An Au-for-Pb substitution in PbMgSSe (R3m) (1 in 7) was studied in PBEsol, where its lattice parameter along the a axis equals 3.966 Å, its c equals 20.25 Å, its avg. dopant–NN distance (6 neighbors) equals 2.700 Å and its ΔV_atom/V_atom equals 0.372 %.